C12H18BaN8O10 (C2, #5) / r2SCAN+rVV10 / volume 9.3 Å³ per atom
Y6AgIn5 (Cmmm, #65) / DFT (r2SCAN) / energy of formation -0.57 eV per atom
PbTa3S6 (P6_3/mcm, #193) / DFT (r2SCAN) / bulk modulus 72 GPa
Fr2U3S8 (C2/m, #12) / r2SCAN+rVV10 / volume 34.7 Å³ per atom